DFT results

r2SCAN+rVV10 predicts that PtNaSi [Pnma] has a magnetic moment per atom of 0.00 μB per atom. r2SCAN+rVV10 gives Al$_6$Li$_5$H$_2$F$_2$ [R$\bar{3}$m] a magnetic moment per atom of 0.00 μB per atom. r2SCAN gives CaFe2O4-type Y$_2$SrO$_4$ a magnetic moment per atom of 0.00 μB per atom. r2SCAN+rVV10 gives BaSbO3 [R-3] a magnetic moment per atom of 0.00 μB per atom. r2SCAN predicts that PbBaK$_2$ [Pmmn] has a magnetic moment per atom of 0.00 μB per atom. r2SCAN gives Hg2GeS4 [Pmn21] a magnetic moment per atom of 0.00 μB per atom. r2SCAN predicts that CoPS [P2/m] (remark: the magnetic order is undecided) has a magnetic moment per atom of 0.03 μB per atom. r2SCAN gives AlBa$_4$Si$_3$ [Amm2] a magnetic moment per atom of 0.00 μB per atom. r2SCAN gives W$_2$ZnLa$_2$Ba$_2$O$_{12}$ [R$\bar{3}$] a magnetic moment per atom of 0.00 μB per atom. r2SCAN gives alpha-cristobalite AlPO$_4$ a magnetic moment per atom of 0.00 μB per atom. r2SCAN+rVV10 predicts that AlI$_3$ [Imm2] has a magnetic moment per atom of 0.00 μB per atom. r2SCAN+rVV10 gives LiBaLuO3 [Cmcm] a magnetic moment per atom of 0.00 μB per atom. r2SCAN+rVV10 predicts that GeAsSe [P-3m1] has a magnetic moment per atom of 0.00 μB per atom. r2SCAN+rVV10 gives Cd(NO₃)Br [#33] a magnetic moment per atom of 0.00 μB per atom. r2SCAN predicts that Ta$_2$InS$_4$ [Cm] has a magnetic moment per atom of 0.00 μB per atom. r2SCAN predicts that Au$_5$Mg$_4$LiGe$_5$ [I$\bar{4}$] has a magnetic moment per atom of 0.00 μB per atom. r2SCAN predicts that Hf$_4$BaS$_8$ [R$\bar{3}$m] has a magnetic moment per atom of 0.00 μB per atom. r2SCAN predicts that NaAlH4 [I41/a] has a magnetic moment per atom of 0.00 μB per atom. r2SCAN gives Li$_2$SiF$_6$ [P321] a magnetic moment per atom of 0.00 μB per atom. r2SCAN+U gives Ni$_3$MgNa$_2$O$_8$ [C2/m] a magnetic moment per atom of 0.00 μB per atom. r2SCAN predicts that FeTlSe$_2$ [C2/m] has a magnetic moment per atom of 0.00 μB per atom. r2SCAN gives NbKO$_3$ [Pm$\bar{3}$m] a magnetic moment per atom of 0.00 μB per atom. r2SCAN predicts that GaSi$_3$P [Pmn2$_1$] has a magnetic moment per atom of 0.00 μB per atom. r2SCAN gives Cd$_2$Yb [P6/mmm] a magnetic moment per atom of 0.00 μB per atom.